Computed values

Calculations on a Ga atom (bonded to 4 O; 3.54 Å from the defect) at an O vacancy holding one H (charge +1; as H on metal; the missing O was bonded to 2 In, 1 Ga and 1 Zn; nearest metals In at 2.0 Å, Zn at 2.2 Å, In at 2.8 Å, Ga at 3.3 Å and Ga at 3.5 Å) in amorphous InGaZnO4 (cooled at 270 K/ps) with LAK on r2SCAN geometries (remark: such values missed their lab check; a learned potential made the glass; includes a lasting rearrangement of the glass) yield a quadrupole interaction constant C_Q of the ⁷¹Ga nucleus of 18.2 MHz.

Calculations on a Ga atom (with a share of the trapped electrons; neighbours O at 1.84, 1.88 and 1.91 Å; nearest metal In at 2.86 Å; 1.61 Å from the defect) at an O vacancy holding one H (charge -1; as H on metal; the missing O was bonded to 3 In; nearest metals Ga at 1.6 Å, In at 2.1 Å, In at 2.1 Å, In at 2.2 Å and In at 3.9 Å) in amorphous multicomponent oxide with In, Ga and Zn cations in a mole ratio of 10:1:1 with r²SCAN (remark: such values missed their lab check; a learned potential made the glass; it may ionize in a larger cell; metals trap two of the electrons, and in HSE06 such forms are almost never as stable as charge +1; the sign means little, as η is near 1) yield a quadrupole interaction constant C_Q of the ⁷¹Ga nucleus of -12.9 MHz and an EFG tensor asymmetry of 0.85.

With r²SCAN, we obtain for a Ga atom (bonded to 4 O; 3.60 Å from the defect) at an O vacancy holding one H (charge -1; as H on metal; the missing O was bonded to 2 Ga and 2 Zn; nearest metals Ga at 1.1 Å, Ga at 1.7 Å, Zn at 2.5 Å, Ga at 3.2 Å and Zn at 3.4 Å) in amorphous gallium zinc oxide with an atomic Ga:Zn ratio of 2:1 (remark: such values missed their lab check; a learned potential made the glass; metals trap two of the electrons, and in HSE06 such forms are almost never as stable as charge +1; includes a lasting rearrangement of the glass) a quadrupole interaction constant C_Q of the ⁷¹Ga nucleus of 20.9 MHz and an EFG tensor asymmetry of 0.14.

Calculations on a Ga atom (neighbours O at 1.83, 1.85 and 1.89 Å; H at 1.61 Å; nearest metal Ga at 2.98 Å; 1.61 Å from the defect) at an O vacancy holding one H (charge +1; as H on metal; the missing O was bonded to 1 In, 2 Ga and 1 Zn; nearest metals Ga at 1.8 Å, In at 2.0 Å, Ga at 2.5 Å, Zn at 2.6 Å and Ga at 3.7 Å) in amorphous multicomponent oxide with In, Ga and Zn cations in a mole ratio of 1:2:1 with r²SCAN (remark: such values missed their lab check; a learned potential made the glass) yield a quadrupole interaction constant C_Q of the ⁷¹Ga nucleus of 16.5 MHz and an EFG tensor asymmetry of 0.16.

Calculations on a Ga atom (bonded to 5 O; 3.62 Å from the defect) at an O vacancy (charge +2; the missing O was bonded to 1 In and 3 Zn; nearest metals Zn at 2.2 Å, In at 2.4 Å, Zn at 2.8 Å, Ga at 3.0 Å and Zn at 3.0 Å) in amorphous multicomponent oxide with In, Ga and Zn cations in a mole ratio of 1:3:6 with HSE06 on r2SCAN geometries (remark: such values missed their lab check; a learned potential made the glass) yield a quadrupole interaction constant C_Q of the ⁷¹Ga nucleus of -21.1 MHz.

With r2SCAN with semicore states, we obtain for a Ga atom (bonded to 4 O at 1.80 to 1.88 Å) in amorphous multicomponent oxide with In, Ga and Zn cations in a mole ratio of 1:4:1 (pristine, quenched model 2) (remark: such values missed their lab check; a learned potential made the glass; the sign means little, as η is near 1) a quadrupole interaction constant C_Q of the ⁷¹Ga nucleus of 15.3 MHz.

With r²SCAN, we obtain for a Ga atom (bonded to 4 O; 3.54 Å from the defect) at an O vacancy (charge +2; the missing O was bonded to 2 In and 1 Ga; nearest metals In at 2.3 Å, In at 2.4 Å, Ga at 2.6 Å, Zn at 3.4 Å and Ga at 3.5 Å) in amorphous multicomponent oxide with In, Ga and Zn cations in a mole ratio of 3:1:2 (remark: such values missed their lab check; a learned potential made the glass) a quadrupole interaction constant C_Q of the ⁷¹Ga nucleus of 10.5 MHz and an EFG tensor asymmetry of 0.57.

Calculations on a Ga atom (bonded to 4 O at 1.82 to 1.91 Å) (the higher in coupling of 2 such) in amorphous multicomponent oxide with In, Ga and Zn cations in a mole ratio of 2:2:1 (pristine, quenched model 6) with HSE06 on r2SCAN geometries (remark: such values missed their lab check; a learned potential made the glass) yield a quadrupole interaction constant C_Q of the ⁷¹Ga nucleus of 25.9 MHz.